First-principles data

Compound; Symmetry; Case; Method; Remark; Result
amorphous Ga2O3; -; O atom (bonded to 3 Ga at 1.86 to 1.96 Å), defect-free, quenched sample 2; HSE06 on r2SCAN geometries; "such values missed their lab check; a learned potential made the glass"; ¹⁷O quadrupolar coupling constant C_Q 5.29 MHz
loss of one O atom from adsorbed RuO3 to the Ru(0001) surface, leaving RuO2* and O*, at an oxygen precoverage of 9.8 atoms per nm²; -; surface cell area 1.02 nm²; harmonic transition-state theory on RPBE//rev-vdW-DF2; -; "log10 k_f(200 °C) in s⁻¹ 9.5; log10 k_f(300 °C) in s⁻¹ 10.2; log10 k_f(400 °C) in s⁻¹ 10.7; log10 of the backward rate constant in site⁻¹ s⁻¹ at 300 °C and unit coverages 5.7"
the gas-phase reaction Zn(NEtMe)2 + H2S → Zn(NEtMe)(SH) + HNEtMe; -; -; r2SCAN-D4//PBE0-D3(BJ); "not checked against measurements; the reactants first form a complex; the barrier from the reactants' complex may be much higher"; enthalpy of activation at 298 K (one step, relative to separated reactants) -24.7 kJ mol⁻¹
reaction in which aqueous peracetic acid oxidizes the germanium–hydrogen bond of the GeH(SiH3)2-H cluster model for SiGe; -; concerted oxidation with 3 additional explicit waters, etchant concentration 1 mol L⁻¹; ωB97M-V/C-PCM//B3LYP-D4; "this method missed its lab check; probably too high, as this functional overestimates saddles with a long O-O bond"; Gibbs energy of activation Δ‡G from separate reactants (T = 25 °C, making Ge–O and H–O, breaking Ge–H and O–O, transferring 2 H) 142.0 kJ mol⁻¹
ionization of [WO(O2)2(H2O)2] in water to its conjugate base [WO(O2)2(OH)(H2O)]⁻ and H⁺; -; ligand, in any protonation state: peroxide; ωB97M-V/SMD//B3LYP-D4 with 12 explicit outer waters; "this method missed its lab check; the method's mean absolute error on like measurements is 1.6 log units"; "negative base-10 logarithm of the acid dissociation constant at 25 °C -1.1; standard Gibbs energy of reaction (Δ_rG°) at 25 °C -6.2 kJ mol⁻¹"
wurtzite AlN:Zn (12.5% of cation sites) with compensating N vacancies (4.17% of N sites); -; no applied stress, one SQS realization with cell contents Al42Zn6N46; DFT-LDA; -; stiffened longitudinal acoustic velocity along c 9.89 km/s
gas-phase reaction SiH2Br2 → SiHBr + HBr; -; -; ωB97M-V//PBE0-D3(BJ); -; "enthalpy of reaction at 298 K 262.8 kJ mol⁻¹; ΔG_rxn at 298 K and 1 bar 218 kJ mol⁻¹; ΔG_rxn at 500 K and 1 bar 187 kJ mol⁻¹; ΔG_rxn at 700 K and 1 bar 156 kJ mol⁻¹"
amorphous HfO2 surface bearing 6.7 OH groups per nm²; -; reaction OH* + Si(nBu)(OH)3 → C4H11O3Si* + H2O (Si(nBu)(OH)3 = butyltrihydroxysilane), 1.19 nm² supercell; r2SCAN+rVV10; one patch of a glass that a learned potential made; "d_TS(H–O) of the bond formed in the reaction 1.37 Å; d_TS(Hf–O) of the bond formed in the reaction 2.26 Å; O–H separation at the saddle point for the bond that breaks 1.09 Å; Hf–O separation at the saddle point for the bond that breaks 2.25 Å; lower bound on the imaginary frequency of the transition state 264 cm-1; ZPE correction to E_TS (reference: separated reactants) -0.01 eV"
ScAl; Pm-3m; Sc vacancy defect (VSc); PBEsol + dilute-defect thermodynamics; not checked against measurements; low-T effective defect formation energy, E_f^eff, for the on-stoichiometry crystal 0.77 eV
monoclinic ZrO2; P21/c; interstitial H next to interstitial H, charge +1, spin 1/2, about C1 symmetry, nucleus: Zr with 7 O at 2.13 to 2.25 Å and 1 H at 2.39 Å, with the most spin; DD-PBE0 on HSE06 geometries; "hardly checked against measurements for such a metal; this charge is never the stable one; much of the isotropic part may be the PAW potential's error; the isotropic part is numerically unsure by about 3 MHz; the orbital term is left out, and may be large; the isotropic part lacks core polarization"; isotropic hyperfine parameter a for zirconium-91 61.6 MHz
InGaZnO4; P2/m; Fe interstitial migration, with its cations ordered, path: the lowest for long-range travel along one line, charge +2; r2SCAN meta-GGA; "a rival form or path lies close; the supercell may bias an open shell's anisotropy; not checked against measurements"; "slope of migration energy vs. tensile biaxial strain in the (001) plane -16 meV/%; change in migration barrier per unit tensile strain, uniaxial stress along [100] -34 meV/%"
cleavage of adsorbed cyclo[CH(SiI3)CHCHCHCH] into adsorbed cyclopentadienyl and adsorbed SiI3 on the Si-terminated TaSi2(10-12) surface; -; -; harmonic transition-state theory on r2SCAN+rVV10//rev-vdW-DF2; the same calculation in rev-vdW-DF2 missed its lab check on barriers; "log10 k_f(200 °C) in s⁻¹ 2.3; log10 k_f(300 °C) in s⁻¹ 4.5; log10 k_f(400 °C) in s⁻¹ 6.0; log10 of the backward rate constant in site⁻¹ s⁻¹ at 300 °C and unit coverages -2.1; log10 of the reactive uptake coefficient per gas-surface collision at T = 300 °C -1.5"